{"formula": "MgB4", "sg": "Pnma", "case": "(001) surface, 7.4 Å film", "xc": "TPSS", "work function [eV]": 3.62}
{"formula": "In2AuPd2", "case": "thin film exposing the (100) face, ~11 Å thick, indexed on the ordered crystal's axes", "xc": "r2SCAN", "work function [eV]": 4.21}
{"formula": "cubic PtSrBa", "sg": "F-43m, cubic", "case": "(110) face, 10.5 Å slab", "xc": "r2SCAN", "work function [eV]": 2.28}
{"formula": "Zr8CN2", "sg": "C2/m", "case": "(001) surface, 9.7 Å film", "xc": "r2SCAN", "work function [eV]": 4.10}
{"formula": "tetragonal Cu8Fe", "sg": "I4/mmm, tetragonal", "case": "(110) face, 10.7 Å slab", "xc": "HSE12", "remark": "not the ground state", "work function [eV]": 4.25}
{"formula": "CoNi3", "sg": "R-3m", "case": "(10-10) surface, 4.2 Å film", "xc": "HSE06", "remark": "doubtful: the cells may be in different spin or electronic states, so their differences needn't come from the stated change", "work function [eV]": 4.29}
{"formula": "tetragonal AlNiCoRu", "sg": "I-4m2, tetragonal", "case": "(100) face, 3.6 Å slab", "xc": "r2SCAN", "remark": "doubtful", "work function [eV]": 4.50}
{"formula": "monoclinic Ru6Ta5Zr", "sg": "P2/m, monoclinic", "case": "(001) face, 6.8 Å slab", "xc": "HISS", "work function [eV]": 4.93}
{"formula": "CaMgGa3", "sg": "I-4m2", "case": "(100) surface, 8.5 Å film", "xc": "LDA", "work function [eV]": 3.87}
{"formula": "orthorhombic GeSi3C3Sn", "sg": "Amm2, orthorhombic", "case": "(010) face, 6.9 Å slab", "xc": "r2SCAN", "work function [eV]": 4.82}
{"formula": "tetragonal AgPd5Sc4", "sg": "P4/mmm, tetragonal", "case": "(110) face, 7.0 Å slab", "xc": "r2SCAN", "work function [eV]": 3.91}
{"formula": "211 MAX phase AlHf2C", "case": "(10-10) face, 14.0 Å slab", "xc": "HSE06", "work function [eV]": 3.82}
{"formula": "orthorhombic In4PdIrBa2", "sg": "Amm2, orthorhombic", "case": "(010) face, 11.3 Å slab", "xc": "LDA", "work function [eV]": 3.24}
{"formula": "tetragonal Bi4Mg2SrBa", "sg": "I4mm, tetragonal", "case": "(100) face, 9.3 Å slab", "xc": "r2SCAN", "remark": "doubtful", "work function [eV]": 3.57}
{"formula": "tetragonal Ti5Te4", "sg": "I4/m, tetragonal", "case": "(110) face, 14.3 Å slab", "xc": "r2SCAN", "work function [eV]": 3.81}
{"formula": "tetragonal MoTa", "sg": "P4/nmm, tetragonal", "case": "(100) face, 9.6 Å slab", "xc": "PBEsol", "work function [eV]": 4.00}
{"formula": "cubic Co2TiSc", "sg": "Fm-3m, cubic", "case": "(110) face, 4.3 Å slab", "xc": "optPBE-vdW", "work function [eV]": 3.77}
{"formula": "tetragonal NbTa2Hf2C5", "sg": "I4/mmm, tetragonal", "case": "(001) face, 11.2 Å slab", "xc": "HISS", "remark": "doubtful", "work function [eV]": 3.39}
{"formula": "hexagonal Al3Cu2PtZr3", "sg": "P-62m, hexagonal", "case": "(10-10) face, 11.4 Å slab", "xc": "HSE06", "work function [eV]": 3.24}
{"formula": "hexagonal InSc4C2S", "sg": "P-6m2, hexagonal", "case": "(11-20) face, 6.7 Å slab", "xc": "LDA", "work function [eV]": 3.35}
{"formula": "tetragonal CuTiHf", "sg": "I4mm, tetragonal", "case": "(110) face, 8.6 Å slab", "xc": "HSE06", "work function [eV]": 4.07}
{"formula": "CoPt2Ni2", "sg": "R3m", "case": "(11-20) surface, 5.3 Å film", "xc": "PBEsol", "work function [eV]": 5.01}
{"formula": "monoclinic SnSeTe", "sg": "C2/m, monoclinic", "case": "(110) face, 11.4 Å slab", "xc": "HSE12s+SOC", "remark": "doubtful: this k-mesh is coarse for a metal", "work function [eV]": 4.89}
{"formula": "Y2Mo2Ge2C", "sg": "C2/m", "case": "(100) surface, 13.7 Å film", "xc": "PBEsol", "work function [eV]": 3.57}
{"formula": "ZrAuGa", "sg": "P-6m2", "case": "(11-20) surface, 6.5 Å film", "xc": "r2SCAN", "work function [eV]": 4.48}
{"formula": "tetragonal V2Ti2ZrN5", "sg": "I4/mmm, tetragonal", "case": "(110) face, 8.5 Å slab", "xc": "r2SCAN", "work function [eV]": 2.77}
{"formula": "orthorhombic Au6La5Ca", "sg": "Immm, orthorhombic", "case": "(100) face, 7.9 Å slab", "xc": "PBEsol", "work function [eV]": 2.92}
{"formula": "cubic InRh4Se8", "sg": "F-43m, cubic", "case": "(001) face, 10.5 Å slab", "xc": "LDA", "work function [eV]": 5.47}
{"formula": "cubic SnFeMn2", "sg": "F-43m, cubic", "case": "(110) face, 6.3 Å slab", "xc": "r2SCAN", "work function [eV]": 4.21}
{"formula": "orthorhombic MoNb11", "sg": "Cmmm, orthorhombic", "case": "(010) face, 13.8 Å slab", "xc": "HSE03", "work function [eV]": 4.62}
{"formula": "tetragonal RuS", "sg": "P4/nmm, tetragonal", "case": "ultrathin sheet, layer count 4", "xc": "LDA", "work function [eV]": 4.97}
{"formula": "Ni3Rh", "case": "thin film exposing the (100) face, t_film ≈ 8 Å, surface ∥ parent {0001}_hex, Co replacing the outermost Ni", "xc": "PBEsol", "work function [eV]": 5.23}